Simulation summary

| Compound | Theory | Remark | Energy barrier for the surface reaction from the adsorbed initial state [eV] | Energy of the activated complex relative to the reactant in the gas phase [eV] |
|---|---|---|---|---|
| the reaction C2H4* → 2 CH2* on Ru(0001) | r2SCAN+rVV10//rev-vdW-DF2 | the same calculation in rev-vdW-DF2 missed its lab check | 1.02 | -0.70 |